OH-terminated amorphous TiO$_2$ (4.1 OH nm⁻²), reaction O-H* + Si(nPr)(OMe)3 → O-Si(nPr)(OMe)2* + MeOH (Si(nPr)(OMe)3 = trimethoxy(propyl)silane), 1.46 nm² cell, gas at 10 Pa; transition-state theory on HSE06-D3(BJ)//r2SCAN+rVV10 (remark: r2SCAN+rVV10 missed its lab check on sticking probabilities; one patch of a glass that a learned potential made; the saddle covers only part of the step; the saddle may be that of another motion; with estimated vibrations); k$_B$ T² d ln k/dT for the reaction from the adsorbed state at 250 °C 0.61 eV; log10 k$_{fwd}$ (k$_{fwd}$ in s⁻¹, adsorbed reactant) at 250 °C 4.9; base-10 logarithm of the reverse rate coefficient in s⁻¹ at 250 °C 12.3; log10 of the fraction of impinging molecules that react at 250 °C -2.3
non-crystalline Si$_3$N$_4$ with 4.3 surface NH$_2$ and 4.3 surface NH per square nanometer, reaction N-H* + Ru(EtCp)2 → N-Ru(EtCp)* + EtCpH (Ru(EtCp)2 = bis(ethylcyclopentadienyl)ruthenium) at a full inhibitor layer of trichloro(propyl)silane (bound by Si(nPr)Cl3 + H* → SiC3H7Cl2* + HCl; 2.6 per nm²), less one molecule per cell,, 1.16 nm² cell, gas at 10 Pa; transition-state theory on HSE06-D3(BJ)//r2SCAN+rVV10 (remark: not checked against measurements; its edge-sharing tetrahedra may be unusually reactive; one patch of a glass that a learned potential made; the slab has a lower form; with estimated vibrations); k$_B$ T² d ln k/dT for the reaction from the adsorbed state at 250 °C 3.73 eV; log10 k$_{fwd}$ (k$_{fwd}$ in s⁻¹, adsorbed reactant) at 250 °C -23.0; base-10 logarithm of the reverse rate coefficient in s⁻¹ at 250 °C 6.3; log10 of the fraction of impinging molecules that react at 250 °C -34.6
OH-terminated amorphous HfO$_2$ (6.7 OH nm⁻²), reaction OH* + HexSH → C6H13S* + H2O (HexSH = hexanethiol), 1.19 nm² cell, gas at 10 Pa; transition-state theory on optB88-vdW//r2SCAN+rVV10 (remark: r2SCAN+rVV10 missed its lab check on sticking probabilities; a higher saddle may lie on the way; an approximate top, which may be no true saddle; one patch of a glass that a learned potential made); k$_B$ T² d ln k/dT for the reaction from the adsorbed state at 250 °C 0.39 eV; log10 k$_{fwd}$ (k$_{fwd}$ in s⁻¹, adsorbed reactant) at 250 °C 8.7; base-10 logarithm of the reverse rate coefficient in s⁻¹ at 250 °C 11.1; log10 of the fraction of impinging molecules that react at 250 °C 0.0
OH-terminated amorphous SiO$_2$ (4.1 OH nm⁻²), reaction O-H* + HfCl4 → O-HfCl3* + HCl at a full inhibitor layer of benzotriazole (bound by benzotriazole + OH* → C6H4N3* + H2O; 2.1 per nm²), less one molecule per cell,, 1.45 nm² cell, gas at 10 Pa; transition-state theory on ωB97M-V//r2SCAN+rVV10 (remark: not checked against measurements; one patch of a glass that a learned potential made; the reference layer relaxed to a lower form; the slab has a lower form; with estimated vibrations); k$_B$ T² d ln k/dT for the reaction from the adsorbed state at 250 °C 1.27 eV; log10 k$_{fwd}$ (k$_{fwd}$ in s⁻¹, adsorbed reactant) at 250 °C 0.9; base-10 logarithm of the reverse rate coefficient in s⁻¹ at 250 °C 10.7; log10 of the fraction of impinging molecules that react at 250 °C -1.4
bare Cu(111), reaction Ru(tmm)(CO)3 → Ru(tmm)(CO)2* + CO* (Ru(tmm)(CO)3 = tricarbonyl(trimethylenemethane)ruthenium) at a full inhibitor layer of pivalic acid (bound by tBuCOOH → C5H9O2* + ½ H2; 3.4 per nm²), less one molecule per cell,, 1.48 nm² cell, gas at 10 Pa; transition-state theory on optB88-vdW//r2SCAN+rVV10 (remark: not checked against measurements; an unconfirmed saddle; the inhibitors move aside, over an unknown barrier; with estimated vibrations); k$_B$ T² d ln k/dT for the reaction from the adsorbed state at 250 °C 0.49 eV; log10 k$_{fwd}$ (k$_{fwd}$ in s⁻¹, adsorbed reactant) at 250 °C 8.4; base-10 logarithm of the reverse rate coefficient in s⁻¹ at 250 °C 5.9; log10 of the site-normalised forward rate (s⁻¹) at 250 °C, reverse step neglected -0.1
bare Ru(0001) slab, reaction Ru(EtCp)2 → C14H17Ru* + H* (by C-H scission; Ru(EtCp)2 = bis(ethylcyclopentadienyl)ruthenium) at a full inhibitor layer of 2,2,6,6-tetramethyl-3,5-heptanedione (enol) (bound by Hthd → C11H19O2* + ½ H2; 1.9 per nm²), 1.57 nm² cell, gas at 10 Pa; transition-state theory on optB88-vdW//r2SCAN+rVV10 (remark: not checked against measurements; an unconfirmed saddle; with estimated vibrations); k$_B$ T² d ln k/dT for the reaction from the adsorbed state at 250 °C 1.50 eV; log10 k$_{fwd}$ (k$_{fwd}$ in s⁻¹, adsorbed reactant) at 250 °C -1.7; base-10 logarithm of the reverse rate coefficient in s⁻¹ at 250 °C 12.9; log10 of the fraction of impinging molecules that react at 250 °C -13.4
bare Mo(110) slab, reaction BuCHCH2 → C6H11* + H* (by C-H scission; BuCHCH2 = 1-hexene), 1.12 nm² cell, gas at 10 Pa; transition-state theory on rev-vdW-DF2//r2SCAN+rVV10 (remark: this method missed its lab check on sticking probabilities); k$_B$ T² d ln k/dT for the reaction from the adsorbed state at 250 °C 0.34 eV; log10 k$_{fwd}$ (k$_{fwd}$ in s⁻¹, adsorbed reactant) at 250 °C 9.8; base-10 logarithm of the reverse rate coefficient in s⁻¹ at 250 °C 3.8; log10 of the fraction of impinging molecules that react at 250 °C 0.0
OH-terminated amorphous Ta$_2$O$_5$ (4.7 OH nm⁻²), reaction O-H* + HfCl4 → O-HfCl3* + HCl at a full inhibitor layer of bis(dimethylamino)dimethylsilane (bound by SiMe2(NMe2)2 + H* → SiC4H12N* + C2H7N; 3.1 per nm²), 1.27 nm² cell, gas at 10 Pa; transition-state theory on rev-vdW-DF2//r2SCAN+rVV10 (remark: not checked against measurements; an unconfirmed saddle; one patch of a glass that a learned potential made; the slab has a lower form; with estimated vibrations); k$_B$ T² d ln k/dT for the reaction from the adsorbed state at 250 °C 1.44 eV; log10 k$_{fwd}$ (k$_{fwd}$ in s⁻¹, adsorbed reactant) at 250 °C -3.1; log10 of the fraction of impinging molecules that react at 250 °C -16.9
OH-terminated amorphous Al$_2$O$_3$ (7.2 OH nm⁻²), reaction O-H* + Mo(NMe2)4 → O-Mo(NMe2)3* + HNMe2 (Mo(NMe2)4 = tetrakis(dimethylamido)molybdenum) at a full inhibitor layer of bis(dimethylamino)dimethylsilane (bound by SiMe2(NMe2)2 + H* → SiC4H12N* + C2H7N; 1.8 per nm²), 1.11 nm² cell, gas at 10 Pa; transition-state theory on r2SCAN+rVV10 (remark: not checked against measurements; from a constrained structure, not a true saddle; one patch of a glass that a learned potential made; the slab has a lower form; with estimated vibrations); k$_B$ T² d ln k/dT for the reaction from the adsorbed state at 250 °C 0.79 eV; base-10 logarithm of the Arrhenius A factor for reaction from the adsorbed precursor state in s⁻¹ at 250 °C 9.4; log10 k$_{fwd}$ (k$_{fwd}$ in s⁻¹, adsorbed reactant) at 250 °C 1.8; log10 of the fraction of impinging molecules that react at 250 °C -12.0
bare W(110) slab, reaction ZrCl4 → ZrCl3* + Cl* at a full inhibitor layer of (dimethylamino)trimethylsilane (bound by SiMe3(NMe2) → SiC5H14N* + ½ H2; 2.0 per nm²), 1.48 nm² cell, gas at 10 Pa; transition-state theory on rev-vdW-DF2//r2SCAN+rVV10 (remark: not checked against measurements; a higher saddle may lie on the way; an unconfirmed saddle; the inhibitors move aside, over an unknown barrier; with estimated vibrations); k$_B$ T² d ln k/dT for the reaction from the adsorbed state at 250 °C 0.28 eV; log10 k$_{fwd}$ (k$_{fwd}$ in s⁻¹, adsorbed reactant) at 250 °C 10.4; base-10 logarithm of the reverse rate coefficient in s⁻¹ at 250 °C 5.8; log10 of the site-normalised forward rate (s⁻¹) at 250 °C, reverse step neglected 4.2
OH-terminated wz-CoO(0001), 5.7 bridge-bonded OH per nm², a model for cobalt's native oxide, reaction O-H* + Hf(NMe2)4 → O-Hf(NMe2)3* + HNMe2 (Hf(NMe2)4 = tetrakis(dimethylamido)hafnium) at a full inhibitor layer of aniline (bound by aniline + OH* → C6H6N* + H2O; 3.6 per nm²), 1.40 nm² cell, gas at 10 Pa; transition-state theory on optB88-vdW//r2SCAN+rVV10 (remark: not checked against measurements; this method nearly closes the oxide's gap; with estimated vibrations); k$_B$ T² d ln k/dT for the reaction from the adsorbed state at 250 °C 1.09 eV; log10 k$_{fwd}$ (k$_{fwd}$ in s⁻¹, adsorbed reactant) at 250 °C -2.7; log10 of the fraction of impinging molecules that react at 250 °C -12.9